First-principles data

According to DLPNO-CCSD(T)/CBS//B3LYP-D4 plus ωB97M-V/SMD solvation with no outer waters, [MoO3(C2O4)]2- + C2H2O4 = [MoO2(C2O4)2]2- + H2O (aqueous) (ligand, in any protonation state: oxalate) (remark: not checked against measurements, and ωB97M-V/SMD's mean absolute error on binding constants is 8.1 log units) has a log10 of the equilibrium constant at 25 °C of 9.7. According to r2SCAN-D4/SMD//B3LYP-D4 with no outer waters, the aqueous equilibrium [SiF3(OH)(H2O)] + HF ⇌ [SiF4(H2O)2] (remark: not checked against measurements, and ωB97M-V/SMD's mean absolute error on binding constants is 8.1 log units) has a log10 of the equilibrium constant at 25 °C of 5.6. At the ωB97M-V/C-PCM//B3LYP-D4 with no outer waters level, the formation of [TiF5(OH)]²⁻ from [TiOF4]²⁻ and HF in aqueous solution (remark: not checked against measurements, and ωB97M-V/SMD's mean absolute error on binding constants is 8.1 log units) shows a log10 of the equilibrium constant at 25 °C of 10.0. According to PBE0-D3(BJ)/SMD//B3LYP-D4 with no outer waters, ligand substitution in aqueous medium ([Sn(OH)4(H2O)2] + C6H6O2 ⇄ [Sn(C6H4O2)(OH)2(H2O)2] + 2 H2O) (ligand, in any protonation state: catecholate) (remark: not checked against measurements, and ωB97M-V/SMD's mean absolute error on binding constants is 8.1 log units) has a log10 of the equilibrium constant at 25 °C of 5.4. At the PBE0-D3(BJ)/SMD//B3LYP-D4 with no outer waters level, the aqueous equilibrium [SiO(OH)3]⁻ + C2H5NO2 ⇌ [Si(C2H4NO2)(OH)4]⁻ (ligand, in any protonation state: glycinate) (remark: not checked against measurements, and ωB97M-V/SMD's mean absolute error on binding constants is 8.1 log units) shows a log10 of the equilibrium constant at 25 °C of -0.8. At the ωB97M-V/SMD//B3LYP-D4 with 12 explicit outer waters plus a DLPNO-CCSD(T) correction found without them level, the aqueous equilibrium [HfF2(OH)4]²⁻ + HF ⇌ [HfF3(OH)3]²⁻ + H2O (remark: not checked against measurements, and ωB97M-V/SMD's mean absolute error on binding constants is 1.8 log units) shows a log10 of the equilibrium constant at 25 °C of 8.7. According to LC-ωPBE-D3(BJ)/SMD//B3LYP-D4 with no outer waters, the aqueous equilibrium [ReO2F2(OH)(H2O)] + HF ⇌ [ReO2F3(H2O)] + H2O (remark: not checked against measurements, and ωB97M-V/SMD's mean absolute error on binding constants is 8.1 log units) has a log10 of the equilibrium constant at 25 °C of 1.0. According to LC-ωPBE-D3(BJ)/SMD//B3LYP-D4 with no outer waters, the aqueous equilibrium [MoOF3(H2O)2] + HF ⇌ [MoOF3(HF)(H2O)] + H2O (remark: not checked against measurements, and ωB97M-V/SMD's mean absolute error on binding constants is 8.1 log units) has a log10 of the equilibrium constant at 25 °C of -5.1.